Simulation summary

With learned potential, on a structure that it relaxed and DFT didn't, we obtain for the AgCuZnI4(001) surface (#82) an E_ads of CO (MLIP energy and geometry, no DFT relaxation) of -0.57 eV.